DFT-PBEsol predicts that Ni2Si [Fm-3m] has a DOS near EF (about ±0.2 eV) of 0.680 states/eV per atom and an avg. Fermi velocity vF of 4.362 10⁵ m/s.

SOGGA11 gives Zn5Sr [P6/mmm] a DOS near EF (about ±0.2 eV) of 0.386 states/eV per atom.

r2SCAN-L gives PbMnAg2Se4 [I-42m] a DOS near EF (about ±0.2 eV) of 0.489 states/eV per atom, a spin polarization around the Fermi energy of 30.63 % and a highest spin magnetic moment among all atomic sites of 3.979 Bohr magnetons.

DFT-PBEsol predicts that GaInAg [Ima2] (same cell size and shape as AgInSn) has a DOS near EF (about ±0.2 eV) of 0.430 states/eV per atom, a Drude plasma energy ħω_p averaged over directions of 6.972 eV and an orientation-averaged ρλ product of 10.57 10⁻¹⁶ Ω m².

vdW-DF3-opt2 predicts that AuAs [I4/mmm] has a DOS near EF (about ±0.2 eV) of 0.397 states/eV per atom and an avg. Fermi velocity vF of 9.754 10⁵ m/s.

DFT-r2SCAN predicts that AuCuSb [F-43m] has a DOS near EF (about ±0.2 eV) of 0.333 states/eV per atom and an avg. Fermi velocity vF of 9.640 10⁵ m/s.

OFR2 gives Ta5Ti [C2/m] a DOS near EF (about ±0.2 eV) of 1.478 states/eV per atom.

rev-vdW-DF2 predicts that RuTa3 [Fm-3m] has a DOS near EF (about ±0.2 eV) of 0.609 states/eV per atom and an avg. Fermi velocity vF of 5.067 10⁵ m/s.

DFT-r2SCAN gives Pt5V [Cmmm] a DOS near EF (about ±0.2 eV) of 1.053 states/eV per atom, a spin polarization around the Fermi energy of 28.40 % and a highest spin magnetic moment among all atomic sites of 1.478 Bohr magnetons.

HISS gives Nb2GaC [R3m] a DOS near EF (about ±0.2 eV) of 0.313 states/eV per atom and an avg. Fermi velocity vF of 6.080 10⁵ m/s.

WC gives La2BiO2 [I4/mmm] (+1.6% biaxial strain in the (001) plane, other dimensions held) a DOS near EF (about ±0.2 eV) of 0.169 states/eV per atom.

DFT-HSE06 gives AlCuAu2 [P4/mmm] a DOS near EF (about ±0.2 eV) of 0.214 states/eV per atom and an avg. Fermi velocity vF of 13.67 10⁵ m/s.

DFT-r2SCAN gives SbRh3 [Pm-3m] a DOS near EF (about ±0.2 eV) of 0.456 states/eV per atom, an avg. Fermi velocity vF of 3.794 10⁵ m/s, a Drude plasma energy ħω_p averaged over directions of 3.576 eV and an orientation-averaged ρλ product of 17.46 10⁻¹⁶ Ω m².

DFT-PBEsol predicts that rhombohedral antimony (remark: doubtful: the k-mesh, or the interpolation on it, may be too coarse) has a DOS near EF (about ±0.2 eV) of 0.072 states/eV per atom.

MS2 predicts that Sn2Ag [R-3m] has a DOS near EF (about ±0.2 eV) of 0.402 states/eV per atom and an avg. Fermi velocity vF of 10.42 10⁵ m/s.

DFT-PBEsol gives face-centered cubic zinc a DOS near EF (about ±0.2 eV) of 0.317 states/eV per atom, a Drude plasma energy ħω_p averaged over directions of 11.75 eV and an orientation-averaged ρλ product of 5.721 10⁻¹⁶ Ω m². When Zn (P63/mmc) is measured, the plasma energy is 10 eV.

r2SCAN+rVV10 gives TiW2Si2C5 [R3m] (ε_[0001] = +1%, uniaxial) a DOS near EF (about ±0.2 eV) of 0.330 states/eV per atom, an E_strained − E_unstrained of 1.262 meV per atom and a σ (uniaxial, tension positive) of 3.565 GPa.

DFT-HSE06 gives Ru5Ag2 [I4/mmm] (same cell size and shape as Ag2Cu5) a DOS near EF (about ±0.2 eV) of 0.800 states/eV per atom.

AM05 predicts that Ge4C [R3m] (under biaxial strain of +3% in the (0001) plane, other dimensions fixed) has a DOS near EF (about ±0.2 eV) of 0.112 states/eV per atom.

DFT-PBEsol gives Nb2W2CN3 [Amm2] a DOS near EF (about ±0.2 eV) of 0.270 states/eV per atom, a VRH shear modulus G of 248.2 GPa, a VRH-averaged elastic modulus E of 609.6 GPa, a Poisson's ratio from the Hill-averaged bulk and shear moduli of 0.228, a polycrystalline longitudinal sound velocity of 7.621 km s⁻¹ and a shear sound speed (polycrystalline) of 4.523 km s⁻¹.

DFT (LDA) predicts that Pt3SrO6 [Cmmm] has a DOS near EF (about ±0.2 eV) of 0.178 states/eV per atom.

MS2 predicts that Ir2BaP2 [I4/mmm] (same cell size and shape as BaIr2As2) has a DOS near EF (about ±0.2 eV) of 0.531 states/eV per atom.

DFT-PBEsol gives BeMg3As2O [P4/mmm] a DOS near EF (about ±0.2 eV) of 0.115 states/eV per atom.

DFT-r2SCAN predicts that SrMg4Sc [F-43m] (+1.6% uniaxial strain along [110]) has a DOS near EF (about ±0.2 eV) of 0.748 states/eV per atom, an E_strained − E_unstrained of 1.359 meV per atom and a σ (uniaxial, tension positive) of 0.920 GPa.